At the DFT-r2SCAN level, a Zn atom (bonded to 5 O; 2.01 Å from the defect) at an O vacancy (charge +2; the missing O was bonded to 2 In, 1 Ga and 1 Zn; nearest metals In at 2.0 Å, Zn at 2.0 Å, In at 2.4 Å, Ga at 2.6 Å and Ga at 3.6 Å) in a-InGaZnO (In:Ga:Zn = 2:3:1) (remark: not checked against measurements; a learned potential made the glass; without the cell's charged background, about 0.2 eV higher per unit of positive charge; with the core hole its sign may differ) shows a Zn 1s XPS binding energy shift (initial-state approximation) referenced to the mean of all Zn sites in the defect-free film of 0.40 eV and an initial-state Zn 1s core-level shift (CLS) from the same atom's binding energy in the pristine structure of -0.11 eV. At the DFT-r2SCAN level, a Zn atom (bonded to 4 O; 3.10 Å from the defect) at an O vacancy holding one H (charge -1; as H on metal; the missing O was bonded to 3 In and 1 Zn; nearest metals In at 2.0 Å, Zn at 2.4 Å, In at 2.4 Å, In at 2.5 Å and Zn at 2.9 Å) in amorphous In-Ga-Zn oxide (In:Ga:Zn = 2:1:3) (remark: not checked against measurements; a learned potential made the glass; metals trap two of the electrons, and in HSE06 such forms are almost never as stable as charge +1; includes a lasting rearrangement of the glass; without the cell's charged background, about 0.2 eV higher per unit of positive charge; with the core hole its sign may differ) shows a Zn 1s XPS binding energy shift (initial-state approximation) referenced to the mean of all Zn sites in the defect-free film of -0.05 eV and an initial-state Zn 1s core-level shift (CLS) from the same atom's binding energy in the pristine structure of 0.08 eV. According to DFT-r2SCAN, a Zn atom (neighbours O at 1.93, 1.98 and 2.00 Å; H at 1.62 Å; nearest metal Zn at 2.72 Å; 1.62 Å from the defect) at an O vacancy holding one H (charge -1; as H on metal; the missing O was bonded to 1 Ga and 3 Zn; nearest metals Zn at 1.9 Å, Zn at 2.0 Å, Ga at 2.1 Å, Zn at 2.7 Å and Ga at 2.8 Å) in a-InGaZnO (In:Ga:Zn = 1:3:6) (remark: not checked against measurements; a learned potential made the glass; metals trap two of the electrons, and in HSE06 such forms are almost never as stable as charge +1; without the cell's charged background, about 0.2 eV higher per unit of positive charge; with the core hole its sign may differ) has a Zn 1s XPS binding energy shift (initial-state approximation) referenced to the mean of all Zn sites in the defect-free film of 0.42 eV and an initial-state Zn 1s core-level shift (CLS) from the same atom's binding energy in the pristine structure of 0.44 eV. According to DFT-r2SCAN, a Zn atom (bonded to 5 O; 3.48 Å from the defect) at an O vacancy holding two H (charge +2; as one H on metal and a hydroxyl; the missing O was bonded to 3 In; nearest metals In at 2.0 Å, In at 2.1 Å, In at 2.3 Å, Zn at 3.4 Å and In at 3.6 Å) in a-In-Zn-O (cation ratio In:Zn = 5:1) (remark: not checked against measurements; a learned potential made the glass; without the cell's charged background, about 0.2 eV higher per unit of positive charge; with the core hole its sign may differ) has a Zn 1s XPS binding energy shift (initial-state approximation) referenced to the mean of all Zn sites in the defect-free film of -0.11 eV and an initial-state Zn 1s core-level shift (CLS) from the same atom's binding energy in the pristine structure of 0.09 eV. At the DFT-r2SCAN level, a Zn atom (bonded to 5 O; 3.98 Å from the defect) at an O vacancy (charge 0; the missing O was bonded to 2 In and 2 Zn; nearest metals Zn at 1.6 Å, Zn at 1.7 Å, In at 2.0 Å, In at 2.3 Å and Ga at 3.3 Å) in a-InGaZnO (In:Ga:Zn = 5:1:3) (remark: not checked against measurements; a learned potential made the glass; the structure isn't a minimum in HSE06; with the core hole its sign may differ) shows a Zn 1s XPS binding energy shift (initial-state approximation) referenced to the mean of all Zn sites in the defect-free film of -0.12 eV and an initial-state Zn 1s core-level shift (CLS) from the same atom's binding energy in the pristine structure of -0.05 eV. According to DFT-r2SCAN, a Zn atom (bonded to 4 O; 2.82 Å from the defect) at an O vacancy holding two H (charge 0; as two H on metals; the missing O was bonded to 2 Ga and 1 Zn; nearest metals Zn at 1.7 Å, Ga at 1.9 Å, Ga at 2.1 Å, Ga at 3.1 Å and Zn at 3.3 Å) in amorphous In-Ga-Zn oxide (In:Ga:Zn = 1:2:1) (remark: not checked against measurements; a learned potential made the glass; with the core hole its sign may differ) has a Zn 1s XPS binding energy shift (initial-state approximation) referenced to the mean of all Zn sites in the defect-free film of -0.17 eV and an initial-state Zn 1s core-level shift (CLS) from the same atom's binding energy in the pristine structure of 0.16 eV. At the DFT-r2SCAN level, a Zn atom (bonded to 4 O; 2.97 Å from the defect) at interstitial H (charge -1; as H on metal; nearest metals Zn at 1.7 Å, In at 1.9 Å, Zn at 2.8 Å, Zn at 3.0 Å and Zn at 3.4 Å) in a-In-Zn-O (cation ratio In:Zn = 2:1) (remark: not checked against measurements; a learned potential made the glass; usually not the lowest form at this charge; includes a lasting rearrangement of the glass; without the cell's charged background, about 0.2 eV higher per unit of positive charge; with the core hole its sign may differ) shows a Zn 1s XPS binding energy shift (initial-state approximation) referenced to the mean of all Zn sites in the defect-free film of -0.38 eV and an initial-state Zn 1s core-level shift (CLS) from the same atom's binding energy in the pristine structure of -0.08 eV. At the DFT-r2SCAN level, a Zn atom (bonded to 4 O; 3.83 Å from the defect) at an O vacancy with one H 2.3 Å away (charge -1; as H on metal; the missing O was bonded to 1 Ga and 3 Zn; the metals nearest to the vacant site are Zn at 1.3 Å, Ga at 1.5 Å, Zn at 2.0 Å, Zn at 2.4 Å and Zn at 3.5 Å) in a-Ga-Zn-O (cation ratio Ga:Zn = 1:5) (remark: not checked against measurements; a learned potential made the glass; metals trap two of the electrons, and in HSE06 such forms are almost never as stable as charge +1; without the cell's charged background, about 0.2 eV higher per unit of positive charge; with the core hole its sign may differ) shows a Zn 1s XPS binding energy shift (initial-state approximation) referenced to the mean of all Zn sites in the defect-free film of -0.09 eV and an initial-state Zn 1s core-level shift (CLS) from the same atom's binding energy in the pristine structure of -0.26 eV. According to DFT-r2SCAN, a Zn atom (bonded to 4 O; 3.69 Å from the defect) (the lower in shift of 2 such) at an O vacancy (charge 0; the missing O was bonded to 1 In and 3 Zn; nearest metals Zn at 1.5 Å, In at 1.9 Å, Zn at 2.3 Å, Zn at 2.5 Å and Zn at 3.7 Å) in a-InGaZnO (In:Ga:Zn = 2:1:2) (remark: not checked against measurements; a learned potential made the glass; with the core hole its sign may differ) has a Zn 1s XPS binding energy shift (initial-state approximation) referenced to the mean of all Zn sites in the defect-free film of -0.26 eV and an initial-state Zn 1s core-level shift (CLS) from the same atom's binding energy in the pristine structure of -0.16 eV. According to DFT-r2SCAN, a Zn atom (bonded to 4 O; 3.38 Å from the defect) at an O vacancy with one H 2.6 Å away (charge +1; as H on metal; the missing O was bonded to 1 In and 3 Zn; the metals nearest to the vacant site are Zn at 2.4 Å, Zn at 2.6 Å, Zn at 2.7 Å, In at 2.9 Å and Zn at 3.1 Å) in amorphous In-Zn oxide (In:Zn = 1:5) (remark: not checked against measurements; a learned potential made the glass; includes a lasting rearrangement of the glass; without the cell's charged background, about 0.2 eV higher per unit of positive charge; with the core hole its sign may differ) has a Zn 1s XPS binding energy shift (initial-state approximation) referenced to the mean of all Zn sites in the defect-free film of 0.01 eV and an initial-state Zn 1s core-level shift (CLS) from the same atom's binding energy in the pristine structure of 0.17 eV. According to DFT-r2SCAN, a Zn atom (bonded to 4 O; to 5 O without the defect; 3.40 Å from the defect) at an O vacancy holding one H (charge -1; as H on metal; the missing O was bonded to 1 Ga and 3 Zn; nearest metals Zn at 1.8 Å, Zn at 1.9 Å, Ga at 2.3 Å, Zn at 2.4 Å and Zn at 3.3 Å) in a-Ga-Zn-O (cation ratio Ga:Zn = 1:2) (remark: not checked against measurements; a learned potential made the glass; metals trap two of the electrons, and in HSE06 such forms are almost never as stable as charge +1; includes a lasting rearrangement of the glass; without the cell's charged background, about 0.2 eV higher per unit of positive charge; with the core hole its sign may differ) has a Zn 1s XPS binding energy shift (initial-state approximation) referenced to the mean of all Zn sites in the defect-free film of -0.10 eV and an initial-state Zn 1s core-level shift (CLS) from the same atom's binding energy in the pristine structure of -0.08 eV. According to DFT-r2SCAN, a Zn atom (bonded to 4 O; 3.23 Å from the defect) at an O vacancy holding one H (charge -1; as H on metal; the missing O was bonded to 2 Ga and 1 Zn; nearest metals Ga at 1.5 Å, Ga at 1.5 Å, Zn at 2.1 Å, Zn at 3.5 Å and Zn at 3.6 Å) in a-InGaZnO (In:Ga:Zn = 1:4:1) (remark: not checked against measurements; a learned potential made the glass; metals trap two of the electrons, and in HSE06 such forms are almost never as stable as charge +1; without the cell's charged background, about 0.2 eV higher per unit of positive charge; with the core hole its sign may differ) has a Zn 1s XPS binding energy shift (initial-state approximation) referenced to the mean of all Zn sites in the defect-free film of -0.10 eV and an initial-state Zn 1s core-level shift (CLS) from the same atom's binding energy in the pristine structure of -0.02 eV. At the DFT-r2SCAN level, a Zn atom (bonded to 4 O; 2.85 Å from the defect) at an O vacancy holding one H (charge +1; as H on metal; the missing O was bonded to 2 In and 2 Zn; nearest metals Zn at 1.9 Å, In at 2.0 Å, Zn at 2.3 Å, In at 2.4 Å and Zn at 3.3 Å) in a-In-Zn-O (cation ratio In:Zn = 1:2) (remark: not checked against measurements; a learned potential made the glass; without the cell's charged background, about 0.2 eV higher per unit of positive charge; with the core hole its sign may differ) shows a Zn 1s XPS binding energy shift (initial-state approximation) referenced to the mean of all Zn sites in the defect-free film of 0.15 eV and an initial-state Zn 1s core-level shift (CLS) from the same atom's binding energy in the pristine structure of 0.07 eV. At the DFT-r2SCAN level, a Zn atom (bonded to 3 O and 1 H; to 4 O without the defect; 1.73 Å from the defect) at an O vacancy holding one H (charge -1; as H on metal; the missing O was bonded to 2 Ga and 1 Zn; nearest metals Ga at 1.2 Å, Ga at 1.7 Å, Zn at 2.7 Å, Ga at 3.5 Å and Zn at 3.6 Å) in a-Ga-Zn-O (cation ratio Ga:Zn = 1:1) (remark: not checked against measurements; a learned potential made the glass; metals trap two of the electrons; without the cell's charged background, about 0.2 eV higher per unit of positive charge; with the core hole its sign may differ) shows a Zn 1s XPS binding energy shift (initial-state approximation) referenced to the mean of all Zn sites in the defect-free film of 0.26 eV and an initial-state Zn 1s core-level shift (CLS) from the same atom's binding energy in the pristine structure of 0.41 eV. At the DFT-r2SCAN level, a Zn atom (bonded to 4 O; 3.23 Å from the defect) at interstitial H (charge -1; as a hydroxyl; nearest metals Zn at 2.4 Å, Zn at 2.9 Å, In at 2.9 Å, Zn at 2.9 Å and In at 3.0 Å) in a-In-Zn-O (cation ratio In:Zn = 1:3) (remark: not checked against measurements; a learned potential made the glass; it may ionize in a larger cell; metals trap two of the electrons, and in HSE06 such forms are almost never as stable as charge +1; includes a lasting rearrangement of the glass; without the cell's charged background, about 0.2 eV higher per unit of positive charge; with the core hole its sign may differ) shows a Zn 1s XPS binding energy shift (initial-state approximation) referenced to the mean of all Zn sites in the defect-free film of -0.14 eV and an initial-state Zn 1s core-level shift (CLS) from the same atom's binding energy in the pristine structure of 0.22 eV. At the DFT-r2SCAN level, a Zn atom (neighbours O at 2.11, 2.14, 2.15, 2.23 and 2.26 Å; H at 1.80 Å; nearest metal Zn at 3.10 Å; 1.8 Å from the defect) at an O vacancy holding one H (charge -1; as H on metal; the missing O was bonded to 2 In, 1 Ga and 1 Zn; nearest metals Zn at 2.0 Å, Ga at 2.1 Å, In at 2.3 Å, In at 2.5 Å and In at 3.2 Å) in a-InGaZnO (In:Ga:Zn = 3:1:1) (remark: not checked against measurements; a learned potential made the glass; it may ionize in a larger cell; metals trap two of the electrons, and in HSE06 such forms are almost never as stable as charge +1; without the cell's charged background, about 0.2 eV higher per unit of positive charge; with the core hole its sign may differ) shows a Zn 1s XPS binding energy shift (initial-state approximation) referenced to the mean of all Zn sites in the defect-free film of 0.13 eV and an initial-state Zn 1s core-level shift (CLS) from the same atom's binding energy in the pristine structure of 0.08 eV. At the DFT-r2SCAN level, a Zn atom (bonded to 4 O; 3.64 Å from the defect) at interstitial H (charge +1; as a hydroxyl; nearest metals In at 2.6 Å, In at 2.7 Å, In at 2.7 Å, Ga at 2.8 Å and In at 3.0 Å) in a-InGaZnO (In:Ga:Zn = 3:2:1) (remark: not checked against measurements; a learned potential made the glass; without the cell's charged background, about 0.2 eV higher per unit of positive charge; with the core hole its sign may differ) shows a Zn 1s XPS binding energy shift (initial-state approximation) referenced to the mean of all Zn sites in the defect-free film of 0.60 eV and an initial-state Zn 1s core-level shift (CLS) from the same atom's binding energy in the pristine structure of 0.25 eV. According to DFT-r2SCAN, a Zn atom (bonded to 5 O; 3.62 Å from the defect) at interstitial H (charge -1; as a hydroxyl; nearest metals Ga at 2.4 Å, Ga at 2.5 Å, In at 2.6 Å, In at 2.7 Å and Zn at 3.2 Å) in amorphous In-Ga-Zn oxide (In:Ga:Zn = 3:1:2) (remark: not checked against measurements; a learned potential made the glass; it may ionize in a larger cell; metals trap two of the electrons, and in HSE06 such forms are almost never as stable as charge +1; without the cell's charged background, about 0.2 eV higher per unit of positive charge; with the core hole its sign may differ) has a Zn 1s XPS binding energy shift (initial-state approximation) referenced to the mean of all Zn sites in the defect-free film of -0.01 eV and an initial-state Zn 1s core-level shift (CLS) from the same atom's binding energy in the pristine structure of -0.12 eV. According to DFT-r2SCAN, a Zn atom (bonded to 4 O; 3.39 Å from the defect) at an O vacancy with one H 2.3 Å away (charge +1; as H on metal; the missing O was bonded to 1 In, 1 Ga and 2 Zn; the metals nearest to the vacant site are Ga at 2.0 Å, Zn at 2.2 Å, Zn at 2.4 Å, In at 3.0 Å and Ga at 3.1 Å) in a-InGaZnO4 (remark: not checked against measurements; a learned potential made the glass; without the cell's charged background, about 0.2 eV higher per unit of positive charge; with the core hole its sign may differ) has a Zn 1s XPS binding energy shift (initial-state approximation) referenced to the mean of all Zn sites in the defect-free film of 0.37 eV and an initial-state Zn 1s core-level shift (CLS) from the same atom's binding energy in the pristine structure of 0.15 eV. According to DFT-r2SCAN, a Zn atom (bonded to 4 O; 2.95 Å from the defect) at an O vacancy (charge +2; the missing O was bonded to 1 Ga and 3 Zn; nearest metals Zn at 2.1 Å, Zn at 2.3 Å, Ga at 2.9 Å, Zn at 2.9 Å and Zn at 3.4 Å) in amorphous In-Ga-Zn oxide (In:Ga:Zn = 1:1:2) (remark: not checked against measurements; a learned potential made the glass; without the cell's charged background, about 0.2 eV higher per unit of positive charge; with the core hole its sign may differ) has a Zn 1s XPS binding energy shift (initial-state approximation) referenced to the mean of all Zn sites in the defect-free film of 0.07 eV and an initial-state Zn 1s core-level shift (CLS) from the same atom's binding energy in the pristine structure of 0.14 eV. According to DFT-r2SCAN, a Zn atom (neighbours O at 1.87, 1.92, 1.97 and 2.30 Å; nearest metal Ga at 2.87 Å; 2.61 Å from the defect) at an O vacancy (charge +2; the missing O was bonded to 2 Ga and 1 Zn; nearest metals Ga at 1.9 Å, Zn at 2.6 Å, Ga at 2.6 Å, Ga at 3.3 Å and Zn at 3.4 Å) in amorphous In-Ga-Zn oxide (In:Ga:Zn = 1:3:2) (remark: not checked against measurements; a learned potential made the glass; without the cell's charged background, about 0.2 eV higher per unit of positive charge; with the core hole its sign may differ) has a Zn 1s XPS binding energy shift (initial-state approximation) referenced to the mean of all Zn sites in the defect-free film of 0.06 eV and an initial-state Zn 1s core-level shift (CLS) from the same atom's binding energy in the pristine structure of -0.20 eV.